Simulation summary

Calculations on substitutional S at the Mo site 0.1 Å below the Mo/Si-terminated (110) surface of tetragonal MoSi2 (sulfur relaxes away from the ideal site) with rev-vdW-DF2 (remark: this method missed its lab check on pure metals; metastable, as the impurity lies over 1 eV lower away from the site) yield a substitution energy (S taken from gaseous H2S minus H2, Mo returned to solid Mo) of 0.16 eV and a segregation energy (from the like site 4.6 Å deep, negative if this site is favored) of -4.41 eV.

Calculations on Ir in place of one Rh atom 4.3 Å below the Al/Rh-terminated RhAl(110) surface with BEEF-vdW on rescaled rev-vdW-DF2 geometries (remark: the same calculation in rev-vdW-DF2 missed its lab check on pure metals; run without spin, though it may be magnetic) yield a substitution energy (Ir taken from solid Ir, Rh returned to solid Rh) of 0.24 eV.

With RPBE on rescaled rev-vdW-DF2 geometries, we obtain for Zn substituting for one Ni atom at a depth of 1.4 Å in Al-terminated NiAl(100) (remark: the same calculation in rev-vdW-DF2 missed its lab check on pure metals; the clean slab may be magnetic) a substitution energy (Zn taken from solid Zn, Ni returned to ferromagnetic solid Ni) of 1.51 eV.

Calculations on substitutional In on the Ir site in amorphous Ir45Ta55 (averaged over sites) with r2SCAN meta-GGA (remark: not checked against measurements; a learned potential made the glass; only 2 sites gave a value) yield a substitution energy (against bulk In and bulk Ir) of 1.59 eV.

Calculations on Ni in place of one Si atom 3.4 Å below the Si/Ti-terminated TiSi(210) surface (axes b < c < a) with RPBE on rescaled rev-vdW-DF2 geometries (remark: the same calculation in rev-vdW-DF2 missed its lab check on pure metals) yield a substitution energy (Ni taken from ferromagnetic solid Ni, Si returned to solid Si) of 0.74 eV and a segregation energy (from the like site 5.0 Å deep, negative if this site is favored) of -0.05 eV.

Calculations on Zn_Ta defect at a depth of 0.6 Å in N-terminated ε-TaN(10-11) with BEEF-vdW on rescaled rev-vdW-DF2 geometries (remark: the same calculation in rev-vdW-DF2 missed its lab check on pure metals) yield a substitution energy (Zn taken from solid Zn, Ta returned to solid Ta) of 1.51 eV and a segregation energy (from the like site 3.7 Å deep, negative if this site is favored) of -2.19 eV.

With RPBE on rescaled rev-vdW-DF2 geometries, we obtain for the Cu_Si defect 5.1 Å beneath the Si/Ti-terminated (0001) surface of Ti5Si3 (remark: the same calculation in rev-vdW-DF2 missed its lab check on pure metals) a substitution energy (Cu taken from solid Cu, Si returned to solid Si) of 2.06 eV.

Calculations on substitutional Sb on the Ni site in amorphous Ni50Zr50 (averaged over sites) with RPBE on r2SCAN geometries (remark: not checked against measurements; a learned potential made the glass; only 2 sites gave a value) yield a substitution energy (against bulk Sb and bulk Ni) of -0.05 eV.

With rev-vdW-DF2, we obtain for Pd_Ti defect at a depth of 0.6 Å in Si/Ti-terminated C54-TiSi2(131) (axes chosen so that a < b < c) (remark: this method missed its lab check on pure metals) a substitution energy (Pd taken from solid Pd, Ti returned to solid Ti) of 0.45 eV and a segregation energy (from the like site 4.6 Å deep, negative if this site is favored) of -0.75 eV.

Calculations on substitutional Nb at a lattice site 1.9 Å below the ferromagnetic Co(0001) surface with BEEF-vdW on rescaled rev-vdW-DF2 geometries (remark: the same calculation in rev-vdW-DF2 missed its lab check on pure metals) yield a substitution energy (Nb taken from solid Nb, Co returned to ferromagnetic solid Co) of 0.25 eV and a segregation energy (from the like site 4.0 Å deep, negative if this site is favored) of -0.07 eV.

With rev-vdW-DF2, we obtain for Ir in place of one Si atom in the top plane of the Ni/Si-terminated NiSi(010) surface (axes b < a < c) (remark: this method missed its lab check on pure metals; a host atom moved far off its site) a substitution energy (Ir taken from solid Ir, Si returned to solid Si) of 1.49 eV and a segregation energy (from the like site 5.0 Å deep, negative if this site is favored) of -0.88 eV.

With rev-vdW-DF2, we obtain for H substituting for one Ta atom at a depth of 4.2 Å in Si-terminated TaSi2(10-12) (H in a side position in the vacancy, including vacancy formation) (remark: this method missed its lab check on pure metals) a substitution energy (H taken from gaseous ½ H2, Ta returned to solid Ta) of 3.93 eV.